First-principles data

formula	symmetry	functional	cell volume per atom [Å3/atom]
Au2TeSe	Cm	r2SCAN+D4	25
Fe(OH)3·H2O	Cc	r2SCAN+U+rVV10	7